DFT results

Crystal  Space group  Case  measured  Theory  Remark  Result
cubic ReO3  Pm-3m  -  -  PBE+SOC  doubtful  density of electronic states g(E) within roughly 0.2 eV on either side of the Fermi level 0.224 states/eV per atom
ZrPtS₄  -  2D sheet  -  DFT-PBEsol  -  directional harmonic mean hole mass ⟨1/mh*⟩⁻¹ 1.130 mₑ
BiTi₃  P6₃/mmc  -1% biaxial strain in the (0001) plane  -  AM05  -  density of electronic states g(E) within roughly 0.2 eV on either side of the Fermi level 1.582 states/eV per atom
Ga₃InSb₄  Pm  -  -  PET-MAD-S 1.6 (machine-learned potential)  -  bulk modulus B0 46 GPa
Sc₂GeSb₂Te₇  P3̄m1  -  -  vdW-DF-C09  doubtful: the gap is so narrow that the bands may be inverted  conduction-band effective mass 0.64 mₑ
SrPbRu2O6  Fm-3m  -  -  PET-OMat-S (machine-learned potential)  -  bulk modulus B0 157 GPa
Mo₂WZrN₄  P2/m  +3% uniaxial strain along [010]  -  DFT-PBEsol  -  density of electronic states g(E) within roughly 0.2 eV on either side of the Fermi level 0.448 states/eV per atom; E(ε) − E(0) 11.28 meV/atom; uniaxial normal stress (compression negative) 11.44 GPa
CuVCl₂F  P2/m  -  -  PET-OMat-S (machine-learned potential)  -  max. Γ phonon freq. (computed cell) 511.9 1/cm
Sr₂SbCl  P4/mmm  -  -  SevenNet-l3i5 (machine-learned potential)  without LO-TO splitting  top zone-centre optical mode 185 1/cm
MnPt2Ni9  P4/mmm  -  -  DFT-PBEsol  -  density of electronic states g(E) within roughly 0.4 eV on either side of the Fermi level 1.346 states/eV per atom; spin polarization ratio near the Fermi energy -34.71 %; highest spin magnetic moment among all atomic sites 3.184 Bohr magnetons
Mg₂GeSiO₆  Cc  +3% shear strain between [100] and [010]  -  HSEsol  -  theoretical direct band gap 5.517 eV
TaMoSe₄  P6̄m2  -  -  DFT (LDA)  doubtful: it includes the strain energy of another functional's geometry  E_form -0.76 eV per atom
Pb₃S₂Se  Immm  +0.75% uniaxial strain along [100]  -  DFT-PBEsol  -  lowest zone-centre optic mode frequency (negative when imaginary) 31.61 1/cm
B2 TiRu  -  -  -  WC  -  density of electronic states g(E) within roughly 0.2 eV on either side of the Fermi level 0.272 states/eV per atom; average vF 6.329 10⁵ m/s
TiZrSi₂  Cmmm  -  -  LAK  -  cell volume per atom 16.7 Å³ per atom
NiSi  Pmmn  -  -  SCAN  -  density of electronic states g(E) within roughly 0.2 eV on either side of the Fermi level 0.254 states/eV per atom; average vF 6.174 10⁵ m/s
Ga₂In₅Sb₇  R3m  -  -  DFT-PBE  doubtful  density of electronic states g(E) within roughly 0.4 eV on either side of the Fermi level 0.064 states/eV per atom
wurtzite AlN  P63mc  on the lattice of GaN  unstrained AlN (wurtzite, P63mc): bulk modulus = 210 GPa (derived from measured elastic constants)  PET-OMAD-S (machine-learned potential)  -  bulk modulus B0 140 GPa
FeGaBa₂O₄F₂  I4/mmm  on the lattice of Ba2ScGaO4F2  -  DFT (LDA)  -  net spin moment 0.47 μB/atom
Bi₃SbTe₆  -  2D sheet, +0.8% biaxial strain in its plane  -  DFT (LDA)  -  E(ε) − E(0) 1.036 meV/atom; mean in-plane 2D stress (positive = tensile) 0.630 N/m
GeSi₁₅  Amm2  -2.4% biaxial strain in the (010) plane  -  Tersoff (force field)  -  cell volume per atom 19.5 Å³ per atom
ScGa₆InN₈  P4̄2m  -  -  DFT (LDA)  doubtful: it includes the strain energy of another functional's geometry  E_form -0.73 eV per atom
AlB₅N₆  Cm  +2.4% biaxial strain in the (001) plane  -  HSE06@PBE  -  theoretical energy gap 6.26 eV
W₃MoS₆Se₂  Cm  +1.6% uniaxial strain along [001], other dimensions held  -  PET-OMAD-S+D3(BJ) (machine-learned potential)  -  E(ε) − E(0) 3.192 meV/atom; uniaxial normal stress (compression negative) 3.725 GPa